Calculated properties

BiAlO4 (I4_1md); DFT (r2SCAN); volume 11 Å³/atom